Calculated properties

orthorhombic titanium molybdenum carbide Ti3MoC3 in No. 63, single germanium impurity atom by PBEsol -> solution energy of Ge on the C site 2.80 eV, E_sol(Ge_C) at the solubility limit 3.77 eV, relaxation volume of Ge on the C site 11.4 Å3
hexagonal titanium aluminium carbide 312 in No. 194, single germanium impurity atom by PBEsol -> solution energy of Ge on the C site 2.00 eV, E_sol(Ge_C) at the solubility limit 3.40 eV, relaxation volume of Ge on the C site 13.3 Å3